DFT results

| Formula | Symmetry | Case | Functional | Remark | Result |
|---|---|---|---|---|---|
| gaseous SiCl3(OMe)⁻ | - | doublet, anion of: trichloro(methoxy)silane | ωB97X-D3(BJ) | - | largest Cl-Si-O angle 104 degrees |
| gas-phase reaction TiCl4(PMe3) → TiCl4 + PMe3 | - | - | a collision-limit estimate on r2SCAN-D4//PBE0-D3(BJ) | not checked against measurements | log10 of an upper bound on the high-pressure rate constant in s⁻¹ (200 °C) 9.6; log10 of an upper bound on the high-pressure rate constant in s⁻¹ (300 °C) 11.1; log10 of an upper bound on the high-pressure rate constant in s⁻¹ (400 °C) 12.2 |
| Σ9 (110) twist grain boundary in bcc Nb | - | - | r2SCAN meta-GGA | - | radius of the largest interstitial hole, to the nearest nucleus 1.98 Å |
| pristine Ru(0001) | - | I atom (bonded to C, and to 3 Ru of the surface) of intact adsorbed EtI, at a coverage of 0.99/nm² | RPBE ΔSCF on r2SCAN+rVV10 geometries | not checked against measurements; at best metastable, as a reacted form is lower | core-level I 3d5/2 binding-energy shift (relative to I bonded to C in gaseous EtI, after adding the adsorbate-free surface's work function) -0.83 eV |
| InGaZnO₄ quenched into the amorphous state at 3 K ps⁻¹ | - | O atom (bonded to 1 In, 1 Ga and 1 Zn; 3.80 Å from the defect) at an O vacancy holding two H (charge 0; as two H on metals; the missing O was bonded to 2 In and 1 Zn; nearest metals In at 2.0 Å, In at 2.1 Å, Zn at 2.2 Å, Ga at 2.9 Å and Zn at 3.3 Å) | r2SCAN meta-GGA | such values missed their lab check; a learned potential made the glass | quadrupole coupling C_Q of ¹⁷O 4.52 MHz; field-gradient asymmetry η 0.46 |
| bare CoSi2(111), ending in a Si-Co-Si trilayer | - | F atom (bonded to C; one of 3 alike) of intact adsorbed CF3COOH, coverage 0.91 per nm² | r2SCAN ΔSCF on r2SCAN+rVV10 geometries | its lab check passed, but had no case like this; at best metastable, as a reacted form is lower | core-level F 1s binding energy (from the Fermi level, calibrated to one measured line) 687.86 eV |
| a-InGaZnO (In:Ga:Zn = 1:3:2) with one O atom replaced by N | - | host O site (original neighbors: Ga 1.84 Å, Zn 1.88 Å, In 2.22 Å), Fermi level: CBM, references: 1/2 N₂, 1/2 O₂ | r2SCAN meta-GGA | a learned potential made the glass; not checked against measurements, and a related check on crystals missed; a single hole may be bound too weakly; one site in one model | formation energy (charge 0) 4.38 eV |
| Al6Re | Cmcm | interstitial Al, Al-Al dumbbell on Al's site, oriented about ⟨1-12⟩ | RPBE + dilute-defect thermodynamics | not checked against measurements | effective (Arrhenius) formation energy at 300 °C (stoichiometric crystal) 1.39 eV; effective (Arrhenius) formation energy at 300 °C (0.2 at.% excess Al) 1.22 eV; effective (Arrhenius) formation energy at 300 °C (0.2 at.% excess Re) 1.65 eV |
| N-substituted 4H-SiC (P63mc, dopant concentration 7.6×10²⁰ cm⁻³, 1.56% of Si positions) | - | neutral impurity under periodic boundary conditions, cubic-like (k) site surrounded by 4 C, site-symmetry group m (C_s), cell held at the undoped r2SCAN lattice, without spin-orbit coupling | r2SCAN meta-GGA | not checked against measurements; another form is close in energy, and other methods may prefer it | shift of the valence band edge on doping (aligned at the host's cores) 0.090 eV; spectral weight kept by the valence band edge 77 %; share of the valence band edge on N 2.7 %; spin splitting of the valence band edge (minority minus majority) 0.085 eV; shift of the conduction band edge on doping (aligned at the host's cores) 0.012 eV; spectral weight kept by the conduction band edge 86 % |
| O at the asymmetric 33.6° grain boundary (-2 -13 5)/(-3 -3 2) (Σ33) in bcc Mo | - | lowest arrangement found, 2.86 solute atoms per nm² | RPBE | not checked against measurements | segregation energy from its most stable site in bulk Mo (negative if bound) (mean per solute atom) -2.65 eV |
| zinc-blende GaP | F-43m | vacancy of Ga, in its lowest form at each charge | r2SCAN meta-GGA | not checked against measurements | transition level above valence band (-2/-3) 0.90 eV; pressure coefficient of the transition level's height above the valence band (-2/-3) -4 meV/GPa; pressure coefficient of the transition level's depth below the conduction band (-2/-3) -15 meV/GPa |
| α-cristobalite SiO₂(101) slab with single (Q3) silanols at a coverage of 4.9 nm⁻² | - | C atom (in C3H9Al; bonded to 3 H and Al; C-Al 1.96 Å; one of 2 alike) of the adsorbed product of the step O-SiMe3* + Al2Me6 → O-Al2Me5* + SiMe4 (earlier: SiMe3(NMe2) binds at O-H and loses NMe2 as HNMe2), at a coverage of 0.61/nm² | r2SCAN+rVV10 | the product may have lower forms | shortest bond length C-H 1.09 Å; longest bond length C-H 1.10 Å; height above the adsorbate-free surface's top heavy atom 3.0 Å |
| F on O's site in amorphous Ga2O3 | - | at an O site originally bonded to Ga at 1.86 Å, Ga at 1.86 Å, Ga at 1.91 Å, Fermi level at the conduction band minimum, against ½F2 and ½O2 | r2SCAN meta-GGA | a learned potential made the glass; not checked against measurements; one site in one model; includes a lasting rearrangement of the glass | formation energy (charge -1) 0.29 eV |
| amorphous In-Ga-Zn oxide (In:Ga:Zn = 1:3:6) | - | O atom (bonded to 1 In and 3 Zn; 3.27 Å from the defect) at an O vacancy (charge +2; the missing O was bonded to 1 Ga and 3 Zn; nearest metals Ga at 2.1 Å, Zn at 2.4 Å, Zn at 2.4 Å, Zn at 2.6 Å and Zn at 2.9 Å) | r2SCAN meta-GGA | such values missed their lab check; a learned potential made the glass; includes a lasting rearrangement of the glass | quadrupole coupling C_Q of ¹⁷O 2.01 MHz; field-gradient asymmetry η 0.26 |
| tetragonal (P42/nmc) phase of ZrO₂ doped with Ga on 6.25% of cation sites, with 1.56% of the O sites vacant for charge compensation | - | ε_xx = ε_yy = +1% referred to the polar phase's (001) plane, this phase's own lowest-energy orientation, one SQS realization, Zr₃₀Ga₂O₆₃ | GGA-PBEsol | the same calculation in r2SCAN+rVV10 missed its lab check; the tetragonal cell is distorted, and is tetragonal only on average; functionals disagree widely | mean static permittivity (at fixed strain) 18.7; static permittivity normal to the film (at fixed strain, with its fourfold axis in the film's plane) 20.8; lowest principal static permittivity (at fixed strain) 15.3; middle principal static permittivity (at fixed strain) 19.5; highest principal static permittivity (at fixed strain) 21.3 |
| amorphous In-Ga-Zn-O (In:Ga:Zn = 4:1:1) | - | In atom (bonded to 5 O; to 6 O without the defect; 2.42 Å from the defect) at an O vacancy (charge 0; the missing O was bonded to 3 In and 1 Zn; nearest metals In at 1.7 Å, In at 2.1 Å, Zn at 2.3 Å, In at 2.4 Å and Zn at 3.3 Å) | r2SCAN meta-GGA | not checked against measurements; a learned potential made the glass; it may ionize in a larger cell; with the core hole its sign may differ | initial-state In 1s binding-energy shift (relative to its element's mean in the defect-free film) 0.07 eV; initial-state In 1s binding-energy shift (relative to the same atom without the defect) 0.25 eV |
| ReCoB | Pnma | r2SCAN structure, axes b < a < c | r2SCAN + SOC + Boltzmann transport with a constant relaxation time | the same calculation in r2SCAN missed its lab check on Hall coefficients for a constant mean free path; a component's sign depends on the scattering that is assumed; so anisotropic that a polycrystal's value can lie far from the mean | ordinary weak-field Hall coefficient at 295 K (negative if electron-like) (field along a) 0.194 ×10⁻¹⁰ m³/C; ordinary weak-field Hall coefficient at 295 K (negative if electron-like) (field along b) -4.77 ×10⁻¹⁰ m³/C; ordinary weak-field Hall coefficient at 295 K (negative if electron-like) (field along c) 2.61 ×10⁻¹⁰ m³/C; ordinary weak-field Hall coefficient at 295 K (negative if electron-like) (averaged over directions) -0.655 ×10⁻¹⁰ m³/C |
| antipolar orthorhombic (Pbca) HfO2 with Al on 12.5% of the cation sites and compensating vacancies on 3.12% of the O sites, with the dopants clustered on neighbouring sites | - | stress-free, Hf28Al4O62 cell | r2SCAN meta-GGA | not checked against measurements | energy relative to the polar Pca21 phase -5.1 meV per formula unit |
| gaseous MoF2(OH) | - | name: difluoro(hydroxo)molybdenum | ωB97M-V without VV10//ωB97X-D3(BJ) | - | dipole moment 2.02 D |
| β-Si₃N₄(0001) (6.0 NH₂/nm², 6.0 NH/nm²) | - | C atom (in C2H7AlN; bonded to 3 H and C) of the adsorbed product of the step N-AlEt2* + NH3 → N-AlEt(NH2)* + C2H6 (earlier: AlEt3 monomer binds at N-H and loses Et as C2H6), at a coverage of 0.67/nm² | PBEsol ΔSCF on r2SCAN+rVV10 geometries | its lab check passed, but had no case like this; the product may have lower forms | core-level C 1s binding energy (from the vacuum level of the adsorbate-free surface, calibrated to one measured line) 289.02 eV |
| oxidation of Ge(SiH₃)F₂-H (a cluster analogue of SiGe) at its Ge-H bond by ethaneperoxoic acid in aqueous media | - | 3 additional explicit water molecules, 1 M etchant, stepwise oxidation | ωB97M-V/SMD//B3LYP-D4 | this method missed its lab check | Gibbs energy of the reactant complex relative to the separated reactants (25 °C) 20.4 kJ/mol; Gibbs energy of the intermediate relative to the separated reactants (adduct, 25 °C) 37.9 kJ/mol; Gibbs energy of the product complex relative to the separated reactants (25 °C) -368.1 kJ/mol |
| ZrF₄ | P2₁/c | - | rev-vdW-DF2 | - | highest phonon frequency, without LO-TO splitting 641 cm-1; zero-point energy 0.055 eV/atom; vibrational entropy at 298 K per mole of formula units 106.9 J/(mol K) |
| Bi segregated at the Σ3 (112)[1-10] symmetric tilt grain boundary in fcc Cu | - | solute coverage of one atom per 0.63 nm² | r2SCAN meta-GGA | not checked against measurements | free-surface segregation energy from a substitutional site in bulk Cu (negative if bound) (solute left where the cleavage finds it) -2.16 eV |
| PtSi | Pnma | V(Pt) | LAK + defect scattering theory | not checked against measurements; the crystal distorts easily, so it may depend on the cell | residual resistivity in the dilute limit (averaged over directions) 37.2 μΩ cm per at.% |
| gaseous GeH4⁺ | - | doublet, rearranged, cation of: germane | ωB97X-D3(BJ) | - | zero-point energy 0.749 eV; lowest harmonic wavenumber 219 cm-1; highest harmonic wavenumber 3949 cm-1 |
| gaseous diisopropylzinc (Zn(iPr)2) | - | C atom (bonded to 3 H and C; one of 4 alike), isolated gas-phase molecule | PBEsol ΔSCF on r2SCAN+rVV10 geometries | its lab check passed, but lacked some of these elements | core-level C 1s binding energy (from the vacuum level, calibrated to one measured line) 290.25 eV; core-level C 1s binding-energy shift (relative to C bonded to 4 H in gaseous CH4) -0.59 eV |
| SiHI₃(a) → SiHI₂(a) + I(a) on the Si-terminated (111) face of TiSi₂, Strukturbericht C54 | - | - | harmonic transition-state theory on RPBE//rev-vdW-DF2 | the reactant is unbound in this method, so this means little | log10 of the forward rate constant in s⁻¹ (200 °C) 9.5; log10 of the forward rate constant in s⁻¹ (300 °C) 10.1; log10 of the forward rate constant in s⁻¹ (400 °C) 10.4 |
| gold cluster (n = 4) on a bare TiN(111) substrate with an titanium-terminated surface | - | energetically preferred flat adsorption geometry | GGA-PBEsol | the slab's magnetism may be an artefact | shortest Au-Au distance within the cluster 2.94 Å; shortest distance to a surface Ti atom 2.58 Å; net Bader charge on the cluster -3.07 e; net Hirshfeld spin moment on the cluster 0.0 μB; adhesion energy against the free cluster frozen in this shape (positive if bound) 13.76 eV |
| gaseous MoCl4(OMe)⁻ | - | triplet, anion of: tetrachloro(methoxo)molybdenum | r2SCAN-D4//ωB97X-D3(BJ) | the singlet is spin-contaminated, so the true gap is probably about twice this | electronic energy of the singlet relative to the triplet 0.39 eV |
| aqueous cleavage of the Si-H bond of Si-H at a corner of a ten-atom cage cut from silicon and capped with H, as on a (111) face (a cluster model of silicon) by water | - | pure water, 3 explicit water molecules added, via the associative pathway | PBE0-D3(BJ)/SMD//B3LYP-D4 | this method missed its lab check | Gibbs energy barrier at 25 °C (largest rise from the reactants or any minimum reached first) 135.1 kJ/mol; log10 of the Eyring rate per bond in s⁻¹ (25 °C, in pure water) -10.9 |
| slab model of the orthorhombic Pca21 Hf₀.₅Zr₀.₅O₂ (111) surface (free-standing, 5 cation layers) | - | polarization along the c axis, alternating Hf/Zr layers, coverage of 2 H₂O per 45 Å² on each surface | one-shot HSE06 on r2SCAN+rVV10 orbitals and geometries | not checked against measurements; sensitive to the arrangement of H | change in ionisation energy from the bare film (from the bulk band edge, mean of both faces) -0.11 eV |
| F on O's site in amorphous Ga-Zn oxide (Ga:Zn = 1:5) | - | at an O site originally bonded to Ga at 1.80 Å, Zn at 1.89 Å, Zn at 1.98 Å | r2SCAN meta-GGA | a learned potential made the glass; not checked against measurements; one site in one model; the ion has left its site, so it's more like an interstitial near a neutral vacancy | transition level below conduction band (+1/-1) -1.00 eV |